{"formula": "Zn₄SSePoTe", "sg": "I4̄", "xc": "HSE", "remark": "doubtful: it includes the strain energy of another functional's geometry", "energy of mixing ΔE_mix (reference states: Zn₄SSeTe₂ and Zn₄SSePo₂, both in space group I4̄2m) [meV per atom]": 1.270}